First-principles data

formula, symmetry, case, theory, remark, isotropic ¹¹⁵In hyperfine coupling a [MHz], axial ¹¹⁵In hyperfine coupling b (A∥ = a + 2b) [MHz]
cubic In2O3, -, "vacancy–Ti complex (V_{In}–Ti_{In}), charge -1, spin 1/2, on the In site with 6 O at a mean 2.18 Å and the In site with 6 O at a mean 2.19 Å, about C1 symmetry, nucleus: In with 6 O at 2.16 to 2.20 Å, 2.2 Å from the atom with the most spin", DD-PBE0 on HSE06 geometries, this charge is never the stable one; the isotropic part lacks core polarization, -158, -0.74
InGaZnO4, P2/m, "vacancy–Si complex (V_{In}–Si_{Ga}), Ga and Zn ordered in rows, charge -1, spin 1/2, on the In site with 6 O at a mean 2.19 Å, about C1 symmetry, nucleus: In with 6 O at 2.09 to 2.26 Å, 2.24 Å from the atom with the most spin", DD-PBE0 on HSE06 geometries, the isotropic part lacks core polarization, -73.5, -2.24